[GGA-PBE] InGaAsBi (space group Pmm2) (remark: doubtful): density of states within about 0.2 eV of the Fermi level = 0.098 states/eV per atom
[GGA-PBE] Ru₄Ir (space group Cm), under uniaxial strain of -1.5% in the [010] direction: density of states within about 0.2 eV of the Fermi level = 0.785 states/eV per atom
[GGA-PBEsol] Ba₂NbTiO₆ (space group P4/mmm): density of states within about 0.2 eV of the Fermi level = 0.199 states/eV per atom
[WC] Sr₂RuSnO₆ (space group C2/m): density of states within about 0.2 eV of the Fermi level = 0.491 states/eV per atom, spin polarisation near the Fermi level = -99.52 %, largest spin moment on one atom = 1.374 μB
[GGA-PBEsol] alpha-MoSi2 (space group I4/mmm), at 6 GPa: density of states within about 0.2 eV of the Fermi level = 0.087 states/eV per atom
[GGA-PBEsol] ZrZn2Al (space group P4/mmm), on the lattice of ZrZn2Ga: density of states within about 0.2 eV of the Fermi level = 0.319 states/eV per atom, mean Fermi velocity = 6.131 10⁵ m/s, shear modulus (Hill average) = 76.65 GPa, Young's modulus (Hill average) = 188.5 GPa, elastic constant C11 = 200.6 GPa, elastic constant C12 = 86.64 GPa
[LDA] TiTaCSi (space group R3m), at 3 GPa: density of states within about 0.2 eV of the Fermi level = 0.581 states/eV per atom, mean Fermi velocity = 4.392 10⁵ m/s
[GGA-PBEsol] HfMoN₂ (space group P-3m1), -1.6% (11-20) biaxial strain: density of states within about 0.2 eV of the Fermi level = 0.300 states/eV per atom, mean Fermi velocity = 3.656 10⁵ m/s
[GGA-PBEsol] Ca₄Li₂PbBi (space group R-3m) (remark: doubtful): density of states within about 0.2 eV of the Fermi level = 0.522 states/eV per atom
[SCAN] ZrMoRuAu (space group F-43m), at p = 2 GPa: density of states within about 0.2 eV of the Fermi level = 1.140 states/eV per atom, mean Fermi velocity = 2.301 10⁵ m/s
[r²SCAN] MoReTe₄, 2D sheet, +2.4% uniaxial strain along the shortest lattice vector: density of states within about 0.2 eV of the Fermi level = 0.367 states/eV per atom
[WC] TiVO₄ (space group I-4m2): density of states within about 0.2 eV of the Fermi level = 0.547 states/eV per atom, spin polarisation near the Fermi level = 93.42 %, largest spin moment on one atom = 0.940 μB
[PBEsol+SOC] B2 LuIr (space group Pm-3m) (remark: doubtful): density of states within about 0.2 eV of the Fermi level = 0.183 states/eV per atom, mean Fermi velocity = 2.193 10⁵ m/s
[GGA-PBEsol] ScAlTe2H2 (space group Pmm2), at 8 GPa: density of states within about 0.2 eV of the Fermi level = 0.171 states/eV per atom
[vdW-DF-cx] NiCuSn₈ (space group C222): density of states within about 0.2 eV of the Fermi level = 0.406 states/eV per atom
[GGA-PBE] TiTa2NbC4 (space group P2/m), +0.8% uniaxial strain along [010]: density of states within about 0.2 eV of the Fermi level = 0.330 states/eV per atom, energy relative to the unstrained cell = 1.120 meV/atom, uniaxial stress, positive in tension = 4.014 GPa